Compound & System & Functional & WBI(Si–Cl_leaving) & Central Si atomic charge (IAO) [e] & IAO charge on the leaving Cl [e] \\
\hline
second transition state in the aqueous cleavage of the Si-Cl bond of Si(SiH3)3-Cl (a cluster model of silicon after a halogen's etch) by acid hydrolysis with H3O⁺ & 4 further explicit waters, etchant at 1 mol/L, associative path; at this point: Si-Cl breaks and 2 H transfers & ωB97M-V/SMD//B3LYP-D4 & 0.18 & 0.39 & -0.67 \\